1. NbSnS4 (P2/m): PBEsol (remark: doubtful: it includes the strain energy of another functional's geometry) enthalpy of mixing ΔH_mix from the P-3m1 end members SnS2 and NbS2 78.73 meV atom⁻¹